Simulation summary

(100) germanium with a 2×1 dimer reconstruction and every dimer atom singly H-terminated, etch step (*Ge)2(*GeH)GeF + HCl(g) → (*Ge)(*GeH)GeClF + *GeH (HCl breaking the Ge-Ge back bond), 1.28 nm² cell / HSE06-D3(BJ)//r²SCAN+rVV10 (remark: not checked against measurements) / adsorption energy before reaction (negative if bound): -0.43 eV / reaction energy (from the separated reactants to the product): -0.07 eV
the reaction CHCHCH* → CHCHC* + H* on Rh(211) / r²SCAN+rVV10//rev-vdW-DF2 (remark: the same calculation in rev-vdW-DF2 missed its lab check; the slab's lower magnetic state isn't used) / activation barrier from the adsorbed reactant: 0.19 eV
Si(nPr)(OMe)3 adsorbed on bare Cu(111), coverage 0.67 per nm², intact / rev-vdW-DF2 (remark: the same calculation in r2SCAN+rVV10 missed its lab check) / adsorption energy (negative if bound): -0.94 eV
β-Si3N4(0001) with 6.0 NH2 and 6.0 NH per nm², surface N atom (bonded to 2 H and Si, and to Br of the adsorbate; donating an H bond to N; level with the adsorbate-free surface's top heavy atom) beside intact adsorbed Br2, coverage 0.67 per nm² / r²SCAN ΔSCF on r²SCAN+rVV10 geometries (remark: its lab check passed, but had no case like this) / core-level N 1s binding energy (from the vacuum level of the adsorbate-free surface, calibrated to one measured line): 402.75 eV / core-level N 1s binding-energy shift (relative to the substrate's own line): 2.33 eV / initial-state part of the N 1s shift (relative to the substrate's own line): 2.27 eV / final-state (screening) part of the N 1s shift (relative to the substrate's own line): 0.06 eV